thermal ALD growth of Ru on Ru(0001) with Ru(cod)(CO)3 in the first half-cycle and O2 in the second, doses: 10 Pa for 2 s then 100 Pa for 10 s, with 5 s purges, cod: 1,5-cyclooctadiene; a mean-field microkinetic model on r²SCAN+rVV10//rev-vdW-DF2 (worse than guessing on published processes) (remark: this model missed its lab check; the model has no sink for the precursor's carbon, so any that stays limits growth; no growth of Ru, with solid RuO2 favoured; that may be false, as this functional puts deposition too far uphill); net Ru growth per cycle at 100 °C 0.00 atoms/nm²; net Ru growth per cycle at 200 °C 0.00 atoms/nm²; net Ru growth per cycle at 300 °C 0.00 atoms/nm²
thermal RuSi ALD with Ru3(CO)12 in the first half-cycle and SiH3N(CH3)2 in the second on the Ru/Si-terminated RuSi(110) substrate (CsCl structure type), doses: 10 Pa for 2 s then 100 Pa for 10 s, with 5 s purges; a mean-field microkinetic model on optB88-vdW//rev-vdW-DF2 (worse than guessing on published processes) (remark: this model missed its lab check; growth from the precursor alone may be false; the model has no sink for the precursor's carbon, so any that stays limits growth; saturation is unsure, as dense layers rebuild the surface; unlimited, CVD-like growth from an endless supply of gas, off the film's composition, with solid C favoured); net Ru growth per cycle at 200 °C 45 atoms/nm²; net Si growth per cycle at 200 °C 68 atoms/nm²; net Ru growth per cycle at 300 °C 35000 atoms/nm²; net Si growth per cycle at 300 °C 53000 atoms/nm²; net Ru growth per cycle at 400 °C 140000 atoms/nm²; net Si growth per cycle at 400 °C 210000 atoms/nm²